First-principles data

[PBEsol] Si0.5Ge0.5(100), with OH on each dimer's Si and H on its Ge, on alternate sides of the row, band of the Ge-H stretch of GeH bonded to three Si (one mode per cell) at the reacting site before the step O-H* + HfCl4 → O-HfCl3* + HCl, 1.2 nm² cell (remark: not checked against measurements; one random arrangement of the alloy): integrated IR absorption intensity per cell, polarised along the surface normal = 26 km/mol
[harmonic transition-state theory on RPBE//rev-vdW-DF2] dissociation of adsorbed HCOOH into adsorbed COOH and H on the Rh(111) surface precovered with 1.9 MeCp ligands per nm², 1.57 nm² cell (remark: the reactant is unbound in this method, so this means little): log10(k1/s⁻¹), forward step, T = 200 °C = 8.7, log10(k1/s⁻¹), forward step, T = 300 °C = 9.4, log10(k1/s⁻¹), forward step, T = 400 °C = 9.9
[r2SCAN+rVV10] amorphous InGaZnO₄ surface model (OH coverage = 6.9 nm⁻²), band of the N-H stretch of hydrogen-bonded NH bonded to C and Si (one mode per cell) at the reacting site before the step O-SiH2(NHtBu)* + H2O → O-SiH2(OH)* + tBuNH2 (earlier: SiH2(NHtBu)2 binds at O-H and loses NHtBu as tBuNH2), 1.2 nm² cell (remark: not checked against measurements; one small patch, and a learned potential made the glass): integrated IR absorption intensity per cell, polarised along the surface normal = 82 km/mol
[transition-state theory on r2SCAN+rVV10] isolated Ge adatom on the bare Si–O–Si-reconstructed α-quartz SiO₂(0001) slab (remark: this method missed its lab check on barriers; the search for paths was incomplete; a saddle lies slightly off the traced path): per-path rate constant for hopping in the lowest-barrier direction at 25 °C = 2.5e+09 s⁻¹, per-path rate constant for hopping in the lowest-barrier direction at 100 °C = 1e+10 s⁻¹, per-path rate constant for hopping in the lowest-barrier direction at 250 °C = 5e+10 s⁻¹, per-path rate constant for hopping in the lowest-barrier direction at 400 °C = 1.2e+11 s⁻¹
[HSE06] diamond cubic Si [Fd-3m], Ga on Si's site next to S on Si's site, charge 0, spin 1/2, about C3v symmetry, nucleus: Si with 4 Si at 2.36 Å, 4.5 Å from the atom with the most spin, mean of 3 alike (remark: probably depends on the cell's size; the isotropic part lacks core polarization): ²⁹Si principal hyperfine coupling constant (smallest in magnitude) = -8.23 MHz, ²⁹Si principal hyperfine coupling constant (intermediate in magnitude) = -8.38 MHz, ²⁹Si HF tensor principal value Aii (largest in magnitude) = -8.45 MHz
[TASK] In vacancy near the In-terminated InP(001)/Al₂O₃ interface, 0.2 Å into the InP from interface 1, the upper cation-terminated (001) face of InP against Al2O3, at a site bonded to 3 O + 2 P (remark: one site in one model; a metastable level in HSE06; includes a wider rearrangement of the stack; not converged with the cell's size; the same calculation in HSE06 missed its lab check): defect transition level (0/-1) above EV of InP = 0.66 eV
[r2SCAN+rVV10] (0001)-oriented α-Al₂O₃ with a hydroxylated surface (15.3 bridging OH sites/nm²), loss peak (mostly the O-H stretch of weakly hydrogen-bonded OH bonded to two Al) in the infrared difference spectrum (after less before, reacting groups only, field normal to the surface, 20 cm-1 line width) of the step O-SiMe3* + TiCl4 → O-TiCl3* + SiMe3Cl (earlier: SiMe3(NMe2) binds at O-H and loses NMe2 as HNMe2), 1.4 nm² cell (remark: such values missed their lab check in r2SCAN+rVV10; the product may have lower forms): harmonic vibrational wavenumber ν̃ = 3889 cm-1
[r2SCAN on HSE06 geometries] HfZrO₄ [Pc], Al(Hf)-Sc(Hf) associate, polar orthorhombic phase, Hf and Zr in alternate (001) planes, charge -1, spin 1/2, about C1 symmetry, nucleus: Sc with 7 O at 2.04 to 2.58 Å, part of the defect, 2.58 Å from the atom with the most spin (remark: not checked against measurements; this charge is never the stable one): nuclear quadrupole coupling constant of ⁴⁵Sc = -19.6 MHz